First-principles data

CF2 adsorbed on hydroxylated α-Al2O3(0001), with 5.1 terminal OH and 5.1 bridging OH per nm², adsorbed as the whole molecule, 0.73 per square nanometre by ωB97M-V//r2SCAN+rVV10 (remark: not checked against measurements; at best metastable, as a reacted form is lower in r2SCAN+rVV10; a bond of the surface opens) -> adsorption energy (negative if bound) -0.95 eV